When melt-quenched amorphous Te0.39Ga0.28Sb0.27Se0.06 is calculated with r²SCAN+rVV10 (remark: a learned potential made the glass), the density is 5.60 g/cm³.
We ran r²SCAN+rVV10 on melt-quenched amorphous Si0.59Zn0.23Y0.11Na0.07Ox (remark: a learned potential made the glass) and found that its density is 3.18 g/cm³.
We ran r²SCAN+rVV10 on melt-quenched amorphous hafnium lutetium oxynitride (Hf0.82Lu0.18O0.764N0.764) (remark: a learned potential made the glass) and found that its density is 10.0 g/cm³.
When a substitutional H impurity at the O site in melt-quenched amorphous silicon-nitrogen-oxygen (40 at.% Si, 40 at.% N and 20 at.% O) (average over sites) is calculated with r²SCAN (remark: the same calculation in HSE06 failed its lab check in oxides; a learned potential made the glass), the ε(+1/0) − Ev is 1.91 eV, the acceptor ionization energy (0/-1) is 1.68 eV and the ε(+1/-1) − Ev is 1.79 eV.
When melt-quenched amorphous Ge0.32Te0.234Se0.216Si0.16Sb0.07 is calculated with r²SCAN+D3 (remark: a learned potential made the glass), the formation energy is -0.024 eV per atom.
We ran r²SCAN+rVV10 on amorphous Ge24Si10Se41Te25 (remark: a learned potential made the glass) and found that its vibrational specific heat (harmonic, T = 500 K) is 0.288 J/g·K and its vibrational specific heat (harmonic, T = 600 K) is 0.290 J/g·K.
When melt-quenched amorphous Ta0.57Hf0.29Al0.14Ox is calculated with r²SCAN+rVV10 (remark: a learned potential made the glass), the density is 7.66 g/cm³.
When amorphous Si75Al16Y9 oxide is calculated with HSE (remark: a learned potential made the glass), the calculated energy gap including band tails is 5.873 eV.
When melt-quenched amorphous Sn0.41Zn0.4Al0.19Ox is calculated with r²SCAN with HSE06's shift (remark: a learned potential made the glass), the n (λ = 633 nm) is 1.997.
When melt-quenched amorphous tin zinc oxide (Zn/(Sn+Zn) = 0.37) is calculated with r²SCAN+rVV10 (remark: a learned potential made the glass; this method failed its lab check; its conductivities tend to be low), the thermal conductivity at 100 K from Allen-Feldman theory is 0.442 W/m·K, the thermal conductivity at 150 K from Allen-Feldman theory is 0.586 W/m·K, the thermal conductivity at 200 K from Allen-Feldman theory is 0.686 W/m·K, the thermal conductivity at 250 K from Allen-Feldman theory is 0.756 W/m·K, the thermal conductivity at 400 K from Allen-Feldman theory is 0.864 W/m·K and the thermal conductivity at 500 K from Allen-Feldman theory is 0.896 W/m·K.
When melt-quenched amorphous Si0.84Ba0.16Ox is calculated with r²SCAN+rVV10 (remark: a learned potential made the glass; this method failed its lab check; its conductivities tend to be low), the thermal conductivity at 100 K from Allen-Feldman theory is 0.378 W/m·K, the thermal conductivity at 150 K from Allen-Feldman theory is 0.513 W/m·K, the thermal conductivity at 200 K from Allen-Feldman theory is 0.609 W/m·K, the thermal conductivity at 250 K from Allen-Feldman theory is 0.679 W/m·K, the thermal conductivity at 400 K from Allen-Feldman theory is 0.807 W/m·K and the thermal conductivity at 500 K from Allen-Feldman theory is 0.854 W/m·K.
We ran r²SCAN with HSE06's shift on amorphous Nb95Al5 oxide (remark: a learned potential made the glass) and found that its calculated Tauc band gap is 4.117 eV.
We ran r²SCAN+rVV10 on amorphous Hf58Mg42 oxide (remark: a learned potential made the glass; this method failed its lab check; its conductivities tend to be low) and found that its thermal conductivity at 100 K from Allen-Feldman theory is 0.395 W/m·K, its thermal conductivity at 150 K from Allen-Feldman theory is 0.566 W/m·K, its thermal conductivity at 200 K from Allen-Feldman theory is 0.695 W/m·K, its thermal conductivity at 250 K from Allen-Feldman theory is 0.788 W/m·K, its thermal conductivity at 400 K from Allen-Feldman theory is 0.933 W/m·K and its thermal conductivity at 500 K from Allen-Feldman theory is 0.977 W/m·K.
When melt-quenched amorphous Ga0.59Sn0.41Ox is calculated with r²SCAN+rVV10 (remark: a learned potential made the glass; this method failed its lab check; its conductivities tend to be low), the Allen-Feldman thermal conductivity at 300 K is 0.865 W/m·K and the thermal diffusivity κ/(ρc) at 300 K is 0.339 mm²/s.
When melt-quenched amorphous Hf0.85Mg0.1Al0.05Ox is calculated with r²SCAN+rVV10 (remark: a learned potential made the glass), the density is 8.935 g/cm³, the tensile modulus is 156.811 GPa, the average cation CN is 6.284, the avg. bond length is 2.095 Å and the formation energy is -3.661 eV per atom.
We ran r²SCAN+rVV10 on melt-quenched amorphous Zr0.5Ti0.39La0.11Ox (remark: a learned potential made the glass) and found that its optical dielectric constant is 4.89 and its static dielectric constant κ is 26.3.